Ru2CoCu (P-6m2), (11-20) surface, 5.2 Å film by HSE06 => net moment 1.41 μB per atom
NaTl2CrCl6 (P-3m1), (11-20) surface, 13.8 Å film by HSE06 => net moment 0.30 μB per atom
Na3Li3Zn2NiO6 (P31m) by PBEsol => net moment 0.13 μB per atom
MgSc2Mn (P4/mmm), (1 1 0)-oriented surface, 8.9 Å slab by HSE06 => net moment 0.68 μB per atom
Co3Ni (Pmmn), (1 0 0)-oriented surface, 7.9 Å slab by r²SCAN => net moment 1.53 μB per atom
Ti5Co3Al2 (P4/mmm), (1 1 0)-oriented surface, 4.0 Å slab by BEEF-vdW => net moment 0.11 μB per atom
RuCoNi2 (P-6m2), (11-20) surface, 3.8 Å film by BEEF-vdW => net moment 0.84 μB per atom
V2FePt3 (Cmmm) by PBEsol (remark: not the ground state) => net moment 0.32 μB per atom
FePt2Au (P4/mmm) by LDA => net moment 0.85 μB per atom
Co2Ge (P4/nmm), (0 0 1)-oriented surface, 5.8 Å slab by r²SCAN => net moment 0.86 μB per atom
RbNa2NiO2 (I4/mmm), (1 0 0)-oriented surface, 9.3 Å slab by PBEsol => net moment 0.17 μB per atom
Rb2RuCl5Br (I4mm), (100) surface, 14.1 Å film by HSEsol => net moment 0.22 μB per atom
SrMnGe (P4/nmm), (1 0 0)-oriented surface, 4.0 Å slab by HSE06 => net moment 1.45 μB per atom
MoRu2Co (P-6m2) by HSE06 (remark: doubtful: the run may have ended in a false, metastable or unconverged electronic or spin state) => net moment 0.71 μB per atom
Fe7Ir (I4/mmm), (1 0 0)-oriented surface, 10.1 Å slab by r2SCAN+rVV10 => net moment 2.57 μB per atom
Mn3Ge (P6_3/mmc), (10-11)-oriented surface, 9.0 Å slab by HSE06 => net moment 2.67 μB per atom